{"formula": "hydroxylated anatase TiO2(001), with 4.7 terminal OH per nm²", "case": "F atom (bonded to Xe; accepting an H bond from O) of intact adsorbed XeF2, coverage 0.78 per nm²", "xc": "r²SCAN+rVV10", "remark": "the real surface's full reconstruction is left out; at best metastable, as a reacted form is lower", "bond length F-Xe [Å]": 2.01, "hydrogen-bond length from H to its acceptor (accepted from O) [Å]": 1.86, "height above the adsorbate-free surface's top heavy atom [Å]": 2.2}
{"formula": "fluorinated ZnO(10-10) surface of wurtzite, 11.9 F per nm²", "case": "F atom (in FXe; bonded to Xe) of reacted XeF2 (split into FXe (on O) and F (on Zn)), at a coverage of 0.75/nm²", "xc": "r²SCAN+rVV10", "remark": "the surface is metastable, as it has a lower form; other products may be lower", "bond length F-Xe [Å]": 1.99, "height above the adsorbate-free surface's top heavy atom [Å]": 2.4}